Simulation summary

Compound; Symmetry; System; Functional; Remark; Ionization potential [eV]
Sm₃SbO₇ (011) surface; Cmcm; -; DFT-r2SCAN; 4f levels left out; 6.02
Bi₃GaO₆ (110) surface; Cmc2₁; -; DFT-r2SCAN; -; 5.56
BaW₆O₁₂ (101̄1) surface; R3̄; -; DFT-r2SCAN; -; 4.52
α-AgVO3; C2/c; (010) surface; DFT-r2SCAN; -; 6.32
Zn₂ScTi₂TaO₁₀ (102) surface; Pbcm; -; DFT-r2SCAN; -; 7.05
Al₃TaN₄ (112̄0) surface; P6₃mc; -; DFT-r2SCAN; -; 4.08
LiBa₃BiTe₂ (100) surface; Cmce; -; r²SCAN+rVV10; -; 3.14
Li₈Ca₅MgSi₄N₁₂ (101̄) surface; C2/m; -; DFT-r2SCAN; -; 3.42
LiMgAs (110) surface; F4̄3m; -; r²SCAN+rVV10; -; 4.76
MgGa2Al2O7; P21/m; (100) surface; DFT-r2SCAN; -; 7.38
Zn2AuAlSe4; R-3m; (11-20) surface; DFT-r2SCAN; -; 5.93
LaCu₃S₃ (011) surface; Pnma; -; r²SCAN+rVV10; -; 4.80